Simulation summary

formula & space group & functional & formation enthalpy [eV/atom] \\
\hline
Ti6CuTe2 & P-62m & GGA-PBEsol & -0.41 \\